Compound; Symmetry; Case; Functional; Result
ZnO; F-43m; Cu on Zn's site; r2SCAN, against HSE06's band edges; "EC − ED 1.46 eV; ionization energy of the deepest defect level, measured from the nearer band edge 0.94 eV"
Hg₂GeSe₄ (0 0 1); I-4, no. 82; -; r2SCAN+rVV10; specific surface energy 0.38 J/m2